According to r²SCAN, Fe5V3 in Cmmm, orthorhombic has a net magnetization of 0.9 μB/atom.
According to r²SCAN+U, AlCu2GaO7Sr2 in Ima2, orthorhombic has a net magnetization of 0.0 μB/atom.
According to r²SCAN, CuNi4Rh3 in I4/mmm, tetragonal has a net magnetization of 0.8 μB/atom.
According to r²SCAN, BiZnF6 in P-31c has a net magnetization of 0.0 μB/atom.
At the r²SCAN+U level, Mn(VO)2(PO4)2 in P21/c shows a net magnetization of 0.0 μB/atom.
According to r²SCAN+rVV10, AmBr4La in C2/c, monoclinic has a net magnetization of 0.0 μB/atom.
According to r²SCAN, Ca2CeP4Pa in P2/m, monoclinic has a net magnetization of 0.1 μB/atom.
At the r²SCAN+U+rVV10 level, Br6MnNpTl in P-31c, trigonal shows a net magnetization of 0.0 μB/atom.
According to r²SCAN, LaY3 in Cmmm, orthorhombic has a net magnetization of 0.0 μB/atom.
According to r²SCAN+rVV10, Br4OOsRb in C2/m, monoclinic has a net magnetization of 0.0 μB/atom.
At the r²SCAN+rVV10 level, BaMnSe3 in P63/mmc, hexagonal shows a net magnetization of 0.0 μB/atom.
According to r²SCAN, MoSb2V5 in P-4m2, tetragonal has a net magnetization of 0.0 μB/atom.
At the r²SCAN level, AuSnV6 in Pm-3, cubic shows a net magnetization of 0.0 μB/atom.
At the r²SCAN level, Pd6PtAg2 in C2/m shows a net magnetization of 0.2 μB/atom.
According to r²SCAN, AmBa2BiO6 in C2/m, monoclinic has a net magnetization of 0.0 μB/atom.
At the r²SCAN level, FeLaY2 in Pnma, orthorhombic shows a net magnetization of 0.0 μB/atom.
At the r²SCAN level, CuFeRh14 in Amm2, orthorhombic shows a net magnetization of 0.0 μB/atom.
According to r²SCAN, MnFe3Pd12 in P4/mmm has a net magnetization of 1.1 μB/atom.
According to r²SCAN+rVV10, Cl8CsCu2Pu in P-3m1, trigonal has a net magnetization of 0.2 μB/atom.
At the r²SCAN level, Mn3Ni4Zr2 in C2/m, monoclinic shows a net magnetization of 0.0 μB/atom.
According to r²SCAN, Fe4MnY in F-43m, cubic has a net magnetization of 2.2 μB/atom.
According to r²SCAN, CrFeGaMn in F-43m, cubic has a net magnetization of 0.0 μB/atom.
At the r²SCAN level, Mn3Ni3S8 in R-3m, rhombohedral shows a net magnetization of 0.5 μB/atom.
According to r²SCAN+rVV10, Se6UZr2 in P-31m, trigonal has a net magnetization of 0.0 μB/atom.
In the lab, CoY (amorphous) shows a saturation moment per atom of 0.3 μB (film, 4.2 K). At the r²SCAN+rVV10 level, CoY in R-3m, rhombohedral shows a net magnetization of 0.0 μB/atom.
At the r²SCAN level, Ce3PbSn6 in Cmmm shows a net magnetization of 0.0 μB/atom.
At the r²SCAN+U+rVV10 level, Cl6NiRa2 in Fm-3m, cubic shows a net magnetization of 0.0 μB/atom.
According to r²SCAN, Cr7Mo6 in R-3m, rhombohedral has a net magnetization of 0.0 μB/atom.
At the r²SCAN+U level, CuLa2O12Se4 in P21/c, monoclinic shows a net magnetization of 0.0 μB/atom.
At the r²SCAN level, Fe2LaSi4Y in Pm, monoclinic shows a net magnetization of 0.0 μB/atom.
When FeV2O4 (spinel, Fd-3m) is measured, the saturation moment per atom is 0.279 μB (4.2 K). According to r²SCAN+U, FeV2O4 in C2/c has a net magnetization of 0.0 μB/atom.
At the r²SCAN level, Co8Fe4Ga3Si in R-3m, rhombohedral shows a net magnetization of 1.3 μB/atom.